Computed values

At the r²SCAN level, V₂FeRuSb₂ (Pm, #6) shows a Sb 5s orbital occupancy per atom of 1.5, an occupied Sb 5s band center relative to the Fermi level of -10.46 eV, a Sb 5p orbital occupancy per atom of 3.6 and an occupied Sb 5p band center relative to the Fermi level of -4.00 eV.